r2SCAN gives a neutral H vacancy defect in SrPtH4 [#71] (36-atom supercell) (remark: doubtful) a net spin moment of the cell of 1 μB. PBEsol gives Ru at the Al position in 2H-CuAlO2 [#194] (25% Ru doping) (remark: doubtful: the moment doesn't fit the electron count, so bands are partly filled on this k-mesh) a net spin moment of the cell of 0.800 μB and a largest spin moment on one atom of 0.646 μB. HSE06 predicts that a neutral Ga vacancy (next to 4 As) in InGa2N2As [P3m1] (48-atom cell) (remark: doubtful) has a net spin moment of the cell of 0.000 μB and a largest spin moment on one atom of 0.000 μB. PBEsol predicts that Fe at the Hf position in t-HfO2 (6.25% Fe doping) has a net spin moment of the cell of 4 μB and a largest spin moment on one atom of 2.986 μB. r2SCAN predicts that Sn at the In position in a sheet of InS (1 of 18 replaced) (remark: doubtful) has a net spin moment of the cell of 0.500 μB and a largest spin moment on one atom of 0.077 μB. HSE06 predicts that a neutral P vacancy defect (next to 4 Ga) in Ga3AlP3Sb [#160] (32-atom supercell) (remark: doubtful) has a net spin moment of the cell of 0.500 μB and a largest spin moment on one atom of 0.140 μB. optPBE-vdW predicts that Sn at the P position in BaThP2O8 [#15] (1 of 8 replaced) has a net spin moment of the cell of 1 μB and a largest spin moment on one atom of 0.587 μB. PBEsol gives W substituting for Y in A-type Y2O3 [P-3m1] (1 in 18) a net spin moment of the cell of 3 μB and a largest spin moment on one atom of 1.396 μB.